First-principles data

DD-r2SCAN + one-dimensional multiphonon theory with HSE06 coupling gives a vacancy of Ti in rutile TiO2 (P42/mnm) (net spin 2 μB at charge 0 and 1 μB at charge -1) (remark: one charge is never the lowest (negative U); one vibration describes it poorly; depends on the cell's size; the host also self-traps holes; from an extrapolated curve; other routes probably dominate; such values missed their lab check badly, and real capture can be far faster) a direct multiphonon capture cross-section at 300 K (hole capture at charge -1) of 1.1e-14 cm².

HSE06 + one-dimensional multiphonon theory gives the (F_O + F_i) complex in indium gallium zinc oxide (P2/m) (ordered cation arrangement, O site bonded to 2 Ga and 2 Zn at 1.99 Å on average, net magnetization 1 μB (q = +1), 0 μB (q = 0)) (remark: other routes probably dominate; such values missed their lab check badly, and real capture can be far faster) a direct multiphonon capture cross-section at 300 K (electron capture at charge +1) of 2.6e-17 cm², a direct multiphonon capture cross-section at 150 K (electron capture at charge +1) of 8.3e-18 cm², a direct multiphonon capture cross-section at 450 K (electron capture at charge +1) of 4.7e-17 cm², a direct multiphonon capture coefficient at 300 K (electron capture at charge +1) of 6e-10 cm³/s and an activation energy of the capture cross-section near 300 K (electron capture at charge +1) of 0.04 eV.

HISS + one-dimensional multiphonon theory with HSE06 coupling predicts that the point defect C_O in o-hafnium(IV) oxide (Pca2_1) (4-fold Hf-coordinated O site, mean distance 2.18 Å, total magnetic moment 0 μB for q = +4 and 1 μB for q = +3, metastable configuration for q = +3) (remark: it has rearranged away from the named sites; from an extrapolated curve; near or past the s-wave limit, so it only shows fast capture; such values missed their lab check badly, and real capture can be far faster) has a direct multiphonon capture cross-section at 300 K (electron capture at charge +4) of 1.1e-13 cm².

HISS + one-dimensional multiphonon theory with HSE06 coupling predicts that the (Al_Si + Vac_Si) complex in 4H-carborundum (hk configuration on Si sites, total magnetic moment 3 μ_B for q = -2 and 2 μ_B for q = -3) (remark: the spin is unsure; the pair isn't bound at some charges; from an extrapolated curve; such values missed their lab check badly, and real capture can be far faster) has a direct multiphonon capture cross-section at 300 K (electron capture at charge -2) of 2.9e-20 cm².

r2SCAN + one-dimensional multiphonon theory with HSE06 coupling gives Ca on Ga's site next to a vacancy of Ga in wurtzite GaN (P63mc) (net spin 2 μB at charge -2 and 1 μB at charge -3) (remark: one charge is never the lowest (negative U); the pair isn't bound at some charges; from an extrapolated curve; other routes probably dominate; such values missed their lab check badly, and real capture can be far faster) a direct multiphonon capture cross-section at 300 K (hole capture at charge -3) of 3.9e-21 cm².

HISS + one-dimensional multiphonon theory with HSE06 coupling predicts that the (Au_Si + Cr_i) complex in diamond cubic elemental silicon (spin magnetic moments of 2 and 3 μB in charge states +1 and 0, respectively) (remark: may be a broken-symmetry spin state; from an extrapolated curve; other routes probably dominate; such values missed their lab check badly, and real capture can be far faster) has a direct multiphonon capture cross-section at 300 K (hole capture at charge 0) of 1.4e-16 cm².

HSE06 + one-dimensional multiphonon theory predicts that P on Si's site next to interstitial O in beta-Si3N4 (P63/m) (net spin 1 μB at charge 0 and 0 μB at charge -1) (remark: it has rearranged away from the named sites; other routes probably dominate; such values missed their lab check badly, and real capture can be far faster) has a direct multiphonon capture cross-section at 300 K (hole capture at charge -1) of 9.2e-15 cm², a direct multiphonon capture cross-section at 450 K (hole capture at charge -1) of 8e-15 cm², a direct multiphonon capture coefficient at 300 K (hole capture at charge -1) of 1.1e-07 cm³/s and an activation energy of the capture cross-section near 300 K (hole capture at charge -1) of -0.01 eV.

DD-r2SCAN + one-dimensional multiphonon theory with HSE06 coupling predicts that the (Ga_In + Vac_In) complex in c-diindium trioxide (6-fold O-coordinated In site (mean distance 2.19 Å) and 6-fold O-coordinated In site (mean distance 2.19 Å), total magnetic moment 2 μB for q = +1 and 1 μB for q = 0) (remark: the same atoms are lower as another defect; other routes probably dominate; such values missed their lab check badly, and real capture can be far faster) has a direct multiphonon capture cross-section at 300 K (electron capture at charge +1) of 1.9e-16 cm².

DD-r2SCAN + one-dimensional multiphonon theory with HSE06 coupling gives the (Ag_Zn + Vac_Zn) complex in B4 zinc monoxide (spin magnetic moments of 1 and 0 μB in charge states 0 and -1, respectively) (remark: a lower electronic state was found; such values missed their lab check badly, and real capture can be far faster) a direct multiphonon capture cross-section at 300 K (electron capture at charge 0) of 4.5e-20 cm².